| formula | space group | theory | remark | net magnetic moment μ [Bohr magnetons per atom] |
|---|---|---|---|---|
| hexagonal ZrO | #189 | r2SCAN meta-GGA | - | 0.00 |
| titanium tin hydride Ti7Sn3H2 | #65 | r2SCAN meta-GGA | the magnetic order is undecided | 0.00 |
| LiBeAsO4 | #82 | r2SCAN meta-GGA | - | 0.00 |
| Mn-Fe compound MnFe | #51 | r2SCAN meta-GGA | - | 0.00 |